Calculated properties

formula & system & theory & remark & result \\
\hline
bare hexagonal La2O3(0001) & recoil ejection of O from the surface, PKA: outermost O with 3 O–La bonds to the surface, direction: outward normal, cell: 1.20 nm², temperature: 0 K & r²SCAN molecular dynamics & not checked against measurements; from the kinematics of one elastic head-on hit from behind, so not a sputtering threshold & He ion energy at which the maximum energy transfer equals the threshold recoil energy 15.8 eV; Ne ion energy at which the maximum energy transfer equals the threshold recoil energy 10.3 eV; Ar ion energy at which the maximum energy transfer equals the threshold recoil energy 12.4 eV; Kr ion energy at which the maximum energy transfer equals the threshold recoil energy 18.8 eV; Xe ion energy at which the maximum energy transfer equals the threshold recoil energy 26.1 eV; electron beam energy at the knock-on threshold 69.1 keV \\
a-In-Ga-O (cation ratio In:Ga = 1:2) & O atom (bonded to 2 In and 2 Ga; 3.54 Å from the defect) at interstitial H (charge -1; as a hydroxyl; nearest metals Ga at 2.3 Å, Ga at 2.5 Å, In at 2.5 Å, Ga at 2.9 Å and In at 3.0 Å) & HSE06 on r²SCAN geometries & such values missed their lab check; a learned potential made the glass; metals trap two of the electrons, and in HSE06 such forms are almost never as stable as charge +1; includes a lasting rearrangement of the glass & ¹⁷O NMR quadrupolar coupling parameter C_Q -2.16 MHz \\
a-In-Ga-O (cation ratio In:Ga = 1:5) & O atom (bonded to 1 In and 2 Ga; 3.13 Å from the defect) at interstitial H (charge +1; as a hydroxyl; nearest metals Ga at 2.5 Å, Ga at 2.6 Å, In at 2.7 Å, Ga at 3.2 Å and Ga at 3.4 Å) & DFT-r2SCAN & such values missed their lab check; a learned potential made the glass; includes a lasting rearrangement of the glass & ¹⁷O NMR quadrupolar coupling parameter C_Q 6.49 MHz; quadrupole asymmetry parameter η 0.32 \\
aqueous-phase reaction in which HO$_2$⁻ oxidizes the Ge-Ge bond of the germanium model cluster GeH$_2$(GeH$_3$)-GeH$_3$ & one-step oxidation, [etchant] = 1 M, 4 extra explicit H2O & ωB97M-V/C-PCM//B3LYP-D4 & this method missed its lab check; probably too high, as this functional overestimates saddles with a long O-O bond & Gibbs free energy of activation from the separated reactants, 2 × Ge–O formed, Ge–Ge and O–O broken, H transferred, T = 25 °C 113.7 kJ/mol \\
a-In-Zn-O (cation ratio In:Zn = 5:1) & In atom (bonded to 6 O; 3.86 Å from the defect) at interstitial H (charge -1; as H on metal; nearest metals In at 1.8 Å, Zn at 1.9 Å, In at 2.8 Å, Zn at 2.9 Å and In at 2.9 Å) & HSE06 on r²SCAN geometries & such values missed their lab check, which had only other elements; a learned potential made the glass; usually not the lowest form at this charge & indium-115 quadrupolar coupling C_Q -241 MHz \\
monoclinic HfO$_2$ with a fluorinated (001) face carrying bridging fluorine at an areal density of 7.6 nm⁻² & Si atom (bonded to 3 C and Cl) of intact adsorbed SiMe3Cl, surface coverage 0.95 nm⁻² & r²SCAN ΔSCF on r²SCAN+rVV10 geometries & not checked against measurements; one of several forms of this termination; the surface is metastable, as it has a lower form; at best metastable, as a reacted form is lower & ΔE$_B$(Si 2p3/2) relative to Si bound to one Cl and 3 C in gaseous (CH3)3SiCl 0.25 eV; Si 2p3/2 ΔE$_i$, initial-state part, relative to Si bonded to 3 C and Cl in gaseous TMCS 1.18 eV; ΔE$_{FS}$, final-state part of the Si 2p3/2 CLS referenced to Si bound to 3 C and Cl in gaseous (CH3)3SiCl -0.93 eV \\
gallium vacancy in the vicinity of the interface between a pseudomorphic Al$_{0.5}$Ga$_{0.5}$N layer and GaN(0001) & 6.2 Å into GaN from interface 1, Ga-polarity (0001) face of GaN touching Al$_{0.5}$Ga$_{0.5}$N, 4 bonds to N & DFT-HSE06 & one site in one model; the defect moves or rebonds away from this site; this method missed its lab check & isotropic N-14 hyperfine coupling constant of the atom with the largest spin density, charge state +2 66.4 MHz \\
gaseous IrCl3 & name: iridium trichloride & binary-encounter-Bethe (BEB) theory on G0W0 levels//ωB97X-D3(BJ) & not checked against measurements & total electron-impact ionization cross section Q$_{ion}$(70 eV) 16.2 Å²; total electron-impact ionization cross section Q$_{ion}$(100 eV) 15.6 Å²; total electron-impact ionization cross section Q$_{ion}$(200 eV) 12.3 Å²; total electron-impact ionization cross section Q$_{ion}$(500 eV) 7.12 Å²; total electron-impact ionization cross section Q$_{ion}$(1000 eV) 4.30 Å² \\
β-trisilicon tetranitride & Re at the Si position, charge +1, spin 1, about Cs symmetry, nucleus: Si with 4 N at 1.71 to 1.75 Å, 3.15 Å from the atom with the most spin & DD-PBE0 on HSE06 geometries & the isotropic part lacks core polarization & ²⁹Si isotropic hyperfine coupling constant -9.80 MHz; anisotropic ²⁹Si hyperfine constant b (A∥ = a + 2b) -1.26 MHz \\
clean NiSi(010) surface (indexed in Pnma with b as the shortest axis) & In atom (bonded to Cl, and to Si of the surface) of intact adsorbed InCl3, surface coverage 0.89 nm⁻² & r²SCAN on r²SCAN+rVV10 geometries & the thin slab distorts; the surface is metastable, as it has a lower form; partly dissociated, with a bond stretched by over 18%; at best metastable, as a reacted form is lower & atoms-in-molecules (AIM) charge on In in the ground state 0.82 e; q$_{Bader}$(In) with the core hole (hole charge included) 0.98 e; extra electrons in the adsorbate's Bader volumes with the core hole relative to the ground state (overestimate of charge transfer) 0.84 \\
aqueous [Hf(C6H4O2)2(H2O)3] & distorted pentagonal bipyramidal, singlet, ligand bound by 4 phenolic O; ligand, in any protonation state: catecholate & B3LYP-D4/C-PCM with no outer waters & - & O–H bond length of the H with the most positive partial charge 0.972 Å; zero-point vibrational energy 647.0 kJ/mol; coordination number of Hf 7 \\
clean Si(001)-(2×1) surface & band of the rock of SnH3 bonded to Ge (2 modes per cell) at the reacting site after the step SnH4(g) → SnH3* + H* (at neighbouring atoms of two dimers in one row (bare Ge and bare Ge)), 2.4 nm² surface cell & rev-vdW-DF2 & not checked against measurements; the product may have lower forms & IR intensity per cell with the field normal to the surface 0.9 km/mol \\